Calculated properties

Pca2_1 HfO2 (100) slab in vacuum (6 cation layers), polar axis c, with 2 × (O added as a peroxide) on each face per 25 Å² cell; r2SCAN+rVV10 (remark: not checked against measurements; the k-mesh can miss a band edge); energy from the valence band maximum to the vacuum level (average of both surfaces): 8.00 eV; mean electron affinity of the two faces: 4.19 eV; theoretical E_g (counting any surface states): 3.8 eV
Pca2_1 Hf0.5Zr0.5O2 (001) slab in vacuum (6 cation layers), polar axis c, Hf and Zr in alternate planes, with 2 H2O taken up on each face per 26 Å² cell, faces named by its polarization as cut; r2SCAN+rVV10 (remark: not checked against measurements; the film left that phase as it relaxed, and what it became depends on the search; sensitive to the arrangement of H; the k-mesh can miss a band edge); ionization energy I at the face with positive polarization charge: 6.73 eV; ionisation energy I of the surface with negative bound charge: 6.73 eV; electron affinity of the positive polar surface: 2.37 eV; EA (negative polar face): 2.36 eV; theoretical E_g (counting any surface states): 4.4 eV
Pca2_1 ZrO2 (001) slab in vacuum (6 cation layers), polar axis c, with 2 HCl taken up on each face per 27 Å² cell, faces named by its polarization as cut; HSE06 on r2SCAN+rVV10 geometries (remark: not checked against measurements; the film left that phase as it relaxed, and what it became depends on the search; sensitive to the arrangement of H; the k-mesh can miss a band edge); ionization energy I at the face with positive polarization charge: 8.63 eV; ionisation energy I of the surface with negative bound charge: 8.64 eV; electron affinity of the positive polar surface: 3.91 eV; EA (negative polar face): 3.92 eV; theoretical E_g (counting any surface states): 4.7 eV